Calculated properties

At the a calculation of effective masses (r2SCAN on HSE06's structure, without spin-orbit coupling) level, RbLuO2 in R-3m shows a m$_h$* along the lightest direction of 1.35 m0, a hole effective mass in the heaviest direction of 10.26 m0, an energy separation between the highest and second-highest valence bands at the VBM k-point of 0.00 eV, a minimum CB to CB+1 separation ΔE$_{min}$ around the CBM of 2.61 eV and a minimum splitting between the top two valence bands near the VBM of 0.00 eV.